First-principles data

## CaLaCu4 (space group Imm2), (121) surface
r²SCAN results
surface energy γ: 0.91 J m-2

## Zr3Al (space group Pm-3m), (211) surface
r²SCAN results
surface energy γ: 1.94 J m-2

## TaHfC2(10-14) surface (space group R-3m, No. 166)
r²SCAN results
surface energy γ: 1.75 J m-2

## AlSc3O6(11-23) surface (space group R-3, No. 148)
r²SCAN results
surface energy γ: 1.54 J m-2